Calculated properties

In experiments on Al2O3 (corundum, R-3c), the formation enthalpy is -1675.7 kJ/mol (single crystal, 298.15 K, combustion calorimetry). Calculations on theta-Al2O3 [C2/m] with GGA-PBEsol yield a formation enthalpy of -3.11 eV/atom.